Computed values

Calculations on CH3N(CH)CH3 adsorbed on Ni-terminated δ-Ni2Si(100) (axes b < a < c) with rev-vdW-DF2 (remark: this method missed its lab check) yield a formation energy (against CH4(g), NH3(g) and H2(g)) of 2.63 eV.

With r2SCAN meta-GGA, we obtain for oxygen interstitial defect in a-In-Zn-O, In/Zn = 1/2 (at a site where it rests at charge 0 as a peroxide ion, with O bonded to In at 2.18 Å, In at 2.23 Å, In at 2.32 Å, and O bonded to Zn at 2.02 Å, Zn at 2.05 Å, Zn at 2.27 Å, Fermi level at the conduction band minimum, against ½O2) (remark: a learned potential made the glass; not checked against measurements, and a related check on crystals missed; one site in one model; includes a lasting rearrangement of the glass) a formation energy (charge 0) of 0.61 eV.

Calculations on one N atom replacing one O atom in amorphous In-Ga-Zn oxide (In:Ga:Zn atomic ratio 1:1:4) (averaged across sites, E_F at the CBM, relative to half the N2 and half the O2 energies) with HSE06 (relaxed in HSE06) (remark: a learned potential made the glass; not checked against measurements, and a related check on crystals missed) yield a formation energy (charge +1) of 5.57 eV, a formation energy (charge 0) of 4.64 eV and a formation energy (charge -1) of 3.92 eV.

Calculations on interstitial O in amorphous In-Zn oxide (In:Zn = 5:1) (mean over sites, Fermi level at the conduction band minimum, against ½O2) with HISS (remark: a learned potential made the glass; not checked against measurements, and a related check on crystals missed) yield a formation energy (charge 0) of 0.52 eV and a formation energy (charge -2) of -1.20 eV.

With rev-vdW-DF2, we obtain for CH2CCH adsorbed on Ir(211) (remark: this method missed its lab check) a formation energy (against CH4(g) and H2(g)) of 1.98 eV.

With r2SCAN meta-GGA, we obtain for a-In-Ga-Zn-O (In:Ga:Zn = 2:2:1) containing an F_i defect (fluoride when the charge is -1, F bridging Ga, Ga and In at 2.15, 2.25 and 2.27 Å respectively, Fermi level at the CB minimum, μ_F taken from ½F2) (remark: a learned potential made the glass; not checked against measurements; one site in one model) a formation energy (charge -1) of -2.86 eV.

With r2SCAN+rVV10//rev-vdW-DF2, we obtain for AlCpCl adsorbed on Al/Rh-terminated RhAl(110) (remark: the same calculation in rev-vdW-DF2 missed its lab check; some starts fell apart, so it may be short-lived) a formation energy (against Al(s), CH4(g), HCl(g) and H2(g)) of 2.54 eV.

With r2SCAN+rVV10//rev-vdW-DF2, we obtain for Al(iPr-amd)(C2H5)(ads) on NiAl(110) (Al/Ni surface plane) (iPr-amd: N,N'-diisopropylacetamidinate) (remark: the same calculation in rev-vdW-DF2 missed its lab check) a formation energy (against Al(s), CH4(g), NH3(g) and H2(g)) of 6.28 eV.

Calculations on O at an interstitial site in a-Ga2O3 (site hosting a peroxo group at defect charge 0, each O bound to two Ga (1.86, 2.16 Å for one and 1.90, 2.16 Å for the other), Fermi level at the bottom of the conduction band, with respect to 1/2 O2) with HSE06 hybrid DFT (remark: a learned potential made the glass; not checked against measurements, and a related check on crystals missed; one site in one model) yield a formation energy (charge 0) of 0.81 eV and a formation energy (charge -2) of -1.71 eV.

With HSE06 hybrid DFT, we obtain for an N vacancy near the heterointerface of Al0.25Ga0.75N grown pseudomorphically on GaN(0001) (4.1 Å into the Al0.25Ga0.75N from interface 2, the N face, (000-1), of GaN against Al0.25Ga0.75N, at a site bonded to 1 Al + 3 Ga, Fermi level at the VBM of GaN, against N2 molecules) (remark: one site in one model; not checked against measurements) a formation energy (charge +3) of 0.70 eV, a formation energy (charge +2) of 1.16 eV, a formation energy (charge +1) of 1.53 eV, a formation energy (charge 0) of 4.62 eV and a formation energy (charge -1) of 7.88 eV.

With RPBE//rev-vdW-DF2, we obtain for Co(CH2CHCH)(CO)3_ads on cobalt (0001) (remark: the same calculation in rev-vdW-DF2 missed its lab check) a formation energy (against Co(s), CH4(g), H2O(g) and H2(g)) of 9.62 eV.

Calculations on F_i in a-InGaZnO4 (quench rate 3 K/ps) (fluoride site at q = -1, F–In bond lengths 2.12 and 2.22 Å, Fermi level at the CBM, referenced to ½F2) with HSE06 hybrid DFT (remark: a learned potential made the glass; not checked against measurements; one site in one model) yield a formation energy (charge -1) of -3.05 eV.